DFT results

[HSE06-D3(BJ)//r2SCAN+rVV10] amorphous SiO2 with a surface OH density of 4.1 nm⁻², reaction O-H* + O-As(NMe2)2* → (O)2As(NMe2)* + HNMe2 (later ligand exchange; following O-H* + As(NMe2)3 → O-As(NMe2)2* + HNMe2; the grafted As is bonded to one O of the surface), in-plane supercell area of 1.45 nm² (remark: r2SCAN+rVV10 missed its lab check on barriers; a lower path may exist; one patch of a glass that a learned potential made; the saddle covers only part of the step): reaction barrier = 1.03 eV, reverse barrier height measured from the adsorbed product state = 0.71 eV